First-principles data

MACE-MPA-0 (machine-learned potential) gives ordered InGa0.5Al0.5O3 (space group No. 8) (+2.25% shear strain between [001] and [010]) an elastic strain energy of 0.311 meV atom⁻¹ and a shear component of the stress tensor of 0.367 GPa.
PBEsol gives the indium aluminum arsenide In6AlAs7 (space group No. 119) (-3% uniaxial strain along [110]) an elastic strain energy of 3.713 meV atom⁻¹ and a tension-positive uniaxial stress of -1.407 GPa.
MEAM (force field) predicts that intermetallic CuCo7 (space group No. 123) (-1.5% biaxial strain in the (001) plane) has an elastic strain energy of 4.118 meV atom⁻¹ and an average in-plane normal stress (+ tensile, − compressive) of -3.925 GPa.
GFN1-xTB (tight binding) gives the iridium nickel silicide IrNi3Si4 (space group No. 6) (-2% biaxial strain in the (100) plane) (remark: doubtful: it relaxed to a cell whose proportions differ from the given one's by over 8%) an elastic strain energy of 4.657 meV atom⁻¹ and an average in-plane normal stress (+ tensile, − compressive) of -2.925 GPa.
Stillinger-Weber (force field) gives ZnS (space group P63mc) (+1.5% uniaxial strain along [0001], other dimensions held) an elastic strain energy of 1.396 meV atom⁻¹ and a tension-positive uniaxial stress of 1.485 GPa.
PET-OMat-S (machine-learned potential) gives κ-Fe3AlC (space group Pm-3m) (+0.75% uniaxial strain along [001]) an elastic strain energy of 0.717 meV atom⁻¹ and a tension-positive uniaxial stress of 2.957 GPa.
PBE+D3(BJ) gives HfSSe (space group No. 156) (-3% uniaxial strain along [0001]) an elastic strain energy of 3.476 meV atom⁻¹ and a tension-positive uniaxial stress of -1.640 GPa.
PBE gives rhombohedral BTO (-1.5% biaxial strain in the (0001) plane) an elastic strain energy of 5.942 meV atom⁻¹ and an average in-plane normal stress (+ tensile, − compressive) of -4.548 GPa.
PBEsol gives the potassium lanthanum telluride KLaTe2 (space group No. 166) (-3% uniaxial strain along [1-100]) an elastic strain energy of 4.228 meV atom⁻¹ and a tension-positive uniaxial stress of -1.116 GPa.
PBEsol predicts that 3C-silicon carbide (+0.5% biaxial strain in the (001) plane) has an elastic strain energy of 0.668 meV atom⁻¹ and an average in-plane normal stress (+ tensile, − compressive) of 2.112 GPa.
SevenNet-l3i5 (machine-learned potential) gives a nanosheet of TiSnS2Se2 (+0.5% biaxial strain in its plane) an elastic strain energy of 0.417 meV atom⁻¹ and a mean in-plane 2D stress (positive = tensile) of 0.338 N/m.
r²SCAN gives B3 aluminum phosphide (-1.6% uniaxial strain along [110]) an elastic strain energy of 2.295 meV atom⁻¹ and a tension-positive uniaxial stress of -2.252 GPa.
LDA gives α-germanium selenide (space group No. 62) (-1% biaxial strain in the (100) plane) an elastic strain energy of 1.628 meV atom⁻¹ and an average in-plane normal stress (+ tensile, − compressive) of -1.233 GPa.
CHGNet 0.3.0 (machine-learned potential) gives intermetallic RhPt2 (space group No. 164) (+0.75% biaxial strain in the (0001) plane) an elastic strain energy of 1.259 meV atom⁻¹ and an average in-plane normal stress (+ tensile, − compressive) of 1.825 GPa.
SevenNet-l3i5 (machine-learned potential) predicts that the magnesium copper phosphide MgCuP (space group No. 62) (-1% biaxial strain in the (100) plane) has an elastic strain energy of 1.653 meV atom⁻¹ and an average in-plane normal stress (+ tensile, − compressive) of -1.811 GPa.
MACE-MPA-0 (machine-learned potential) predicts that the strontium calcium titanium oxide Sr2CaTi2O7 (space group No. 107) (+0.75% uniaxial strain along [001]) has an elastic strain energy of 0.446 meV atom⁻¹ and a tension-positive uniaxial stress of 1.463 GPa.